| Crystal | Symmetry | Method | Remark | Effective mass of electrons [m₀] |
|---|---|---|---|---|
| manganese nickel fluoride (MnNiF$_4$) | Cmmm, no. 65 | PBEsol | doubtful | 2.40 |